First-principles data

OH-terminated amorphous SiO$_{2}$ (4.1 OH nm⁻²), reaction [C4H10O3P]* + Ru(tmm)(CO)3 → [C4H10O3P]Ru(tmm)(CO)2* + CO (Ru(tmm)(CO)3 = tricarbonyl(trimethylenemethane)ruthenium) at a full inhibitor layer of butylphosphonic acid (bound by BuPO3H2 + OH* → PC4H10O3* + H2O; 3.4 per nm²), less one molecule per cell,, 1.45 nm² cell, gas at 10 Pa
functional: transition-state theory on rev-vdW-DF2//r²SCAN+rVV10
remark: not checked against measurements; an unconfirmed saddle; one patch of a glass that a learned potential made; the slab has a lower form; with estimated vibrations
Arrhenius activation energy of the reaction from the adsorbed state (250 °C): 1.63 eV
log10 of the rate constant of the reaction from the adsorbed state in s⁻¹ (250 °C): -3.8
log10 of the reverse rate constant in s⁻¹ (250 °C): 8.8
log10 of the reaction probability per collision (250 °C): -16.6

amorphous Ga-Zn-O with Ga:Zn = 2:1, O atom (bonded to 2 Ga and 1 Zn; 3.42 Å from the defect) at interstitial H (charge -1; as H on metal; nearest metals Ga at 1.7 Å, Ga at 1.8 Å, Ga at 3.2 Å, Ga at 3.3 Å and Ga at 3.6 Å)
functional: LAK on r²SCAN geometries
remark: such values missed their lab check; a learned potential made the glass; usually not the lowest form at this charge; includes a lasting rearrangement of the glass
quadrupole coupling C_Q of ¹⁷O: 3.92 MHz

gas-phase reaction RuO4 + SiF(OH)(OSiH3)2 → RuO3(OSiF(OSiH3)2)(OH), second reactant: a molecular model of a silanol beside a fluoride; surface modeled: silica
functional: ωB97M-V//ωB97X-D3(BJ)
remark: not checked against measurements; a species has a lower, rearranged form
reaction enthalpy at 298 K: 100.4 kJ/mol
Gibbs energy of reaction at 100 °C and 1 bar: 168.7 kJ/mol
Gibbs energy of reaction at 200 °C and 1 bar: 187.6 kJ/mol
Gibbs energy of reaction at 300 °C and 1 bar: 206.4 kJ/mol
Gibbs energy of reaction at 400 °C and 1 bar: 225.2 kJ/mol

isolated neutral F–Ne atom pair, lowest electronic state found, relative to the separate atoms
functional: scalar-relativistic MP2
remark: not checked against measurements
interaction energy (0.07 Å apart): 11653.9 eV
interaction energy (0.1 Å apart): 6914.5 eV
interaction energy (0.125 Å apart): 4847.7 eV
interaction energy (0.15 Å apart): 3570.3 eV
interaction energy (0.2 Å apart): 2156.9 eV
interaction energy (0.25 Å apart): 1413.9 eV

AlN (wurtzite), Ca content 16.7% and Hf content 16.7% of cation sites, (0001) film at +1% biaxial strain, one quasi-random Al32Ca8Hf8N48 cell
functional: DFT (PBEsol)
remark: the same calculation in r2SCAN+rVV10 missed its lab check
electromechanical coupling kt²: 16.5 %

Rb-Cd-Tl compound Rb$_{5}$Cd$_{2}$Tl$_{11}$ (Amm2), r2SCAN structure, axes a < c < b
functional: r²SCAN + Boltzmann transport with a constant mean free path
remark: this method missed its lab check; may not be converged; so anisotropic that a polycrystal's value can lie far from the mean; numerically unsure, as it hardly conducts in one direction
ordinary weak-field Hall coefficient at 295 K (negative if electron-like) (field along a): 125 ×10⁻¹⁰ m³/C
ordinary weak-field Hall coefficient at 295 K (negative if electron-like) (field along b): 59.0 ×10⁻¹⁰ m³/C
ordinary weak-field Hall coefficient at 295 K (negative if electron-like) (field along c): 78.5 ×10⁻¹⁰ m³/C
ordinary weak-field Hall coefficient at 295 K (negative if electron-like) (averaged over directions): 87.6 ×10⁻¹⁰ m³/C

elementary step Co(PF$_{3}$)$_{3}$* → Co(PF$_{3}$)$_{2}$* + PF$_{3}$* on CoAl(110) with mixed Al/Co termination
functional: harmonic transition-state theory on rev-vdW-DF2
remark: this method missed its lab check on barriers; the program warned about an electronic state; the barrier may be far too high, as the path may not begin at the reactant's lowest pose; only an estimate, as no saddle converged
log10 of the forward rate constant in s⁻¹ (200 °C): 8.8
log10 of the forward rate constant in s⁻¹ (300 °C): 9.5
log10 of the forward rate constant in s⁻¹ (400 °C): 9.9
log10 of the backward rate constant in s⁻¹ (300 °C, per site at unit coverages): 3.3

gas-phase dissociative electron attachment e⁻ + Co(MeCp)(CO) → Co(MeCp)⁻ + CO
functional: ωB97M-V//ωB97X-D3(BJ)
remark: not checked against measurements
thermochemical threshold energy at 0 K: 1.18 eV

asymmetric 48.9° grain boundary (1 -4 0)/(-10 -2 7) (Σ51) in L12 Al3Sc
functional: DFT (r2SCAN)
remark: not checked against measurements
grain boundary energy: 1.14 J/m²

neutral loss of NH$_{2}$ on electron ionization of gaseous SnCl(NH$_{2}$)$_{2}$ (products: SnCl(NH$_{2}$)⁺ + NH$_{2}$ + 2 e⁻)
functional: ωB97M-V//ωB97X-D3(BJ)
remark: not checked against measurements
thermochemical threshold energy at 0 K: 10.21 eV

3C-silicon carbide (F$\bar{4}$3m), substitutional In impurity at the C site ($\mathrm{In_{C}}$), in the growth that favours it most, with chemical potentials relative to the elements of 0 eV for In and -0.59 eV for C
functional: r²SCAN with HSE06 band edges
remark: not converged with the cell's size; an unsure finite-size correction; not checked against measurements
formation energy with Fermi level at valence band top (charge +4): 5.39 eV
formation energy with Fermi level at valence band top (charge +3): 5.62 eV

amorphous Si$_{3}$N$_{4}$ surface with 4.3 NH$_{2}$ nm⁻² and 4.3 NH nm⁻², reaction N-H* + Ru(EtCp)2 → N-Ru(EtCp)* + EtCpH (Ru(EtCp)2 = bis(ethylcyclopentadienyl)ruthenium) at a full inhibitor layer of trichloro(propyl)silane (bound by Si(nPr)Cl3 + H* → SiC3H7Cl2* + HCl; 2.6 per nm²), less one molecule per cell,, 1.16 nm² cell, gas at 10 Pa
functional: transition-state theory on ωB97M-V//r²SCAN+rVV10
remark: not checked against measurements; its edge-sharing tetrahedra may be unusually reactive; one patch of a glass that a learned potential made; the slab has a lower form; with estimated vibrations
log10 of the net rate per site in s⁻¹, ignoring competing reactions (150 °C): -37.2
log10 of the net rate per site in s⁻¹, ignoring competing reactions (250 °C): -30.3
log10 of the net rate per site in s⁻¹, ignoring competing reactions (350 °C): -25.7